P substituting for Si at the Σ3 (112)[1-10] symmetric tilt boundary in fluorite CoSi2, one solute per 1.04 nm² of GB, occupying the most loosely packed Si site
functional: r2SCAN
remark: not checked against measurements
energy of the segregated solute minus that of the solute on a substitutional site in bulk CoSi2: 0.12 eV